Simulation summary

1. clean (111) surface of copper, WCl5 adsorbed, 0.88 nm² cell: r2SCAN+rVV10 shortest distance from the molecule's W to the surface's Cu 2.53 Å, shortest distance from the molecule's Cl to the surface's Cu 2.35 Å, largest W-Cl bond stretch on adsorption 13 %, net Bader charge on the adsorbed molecule -1.04 e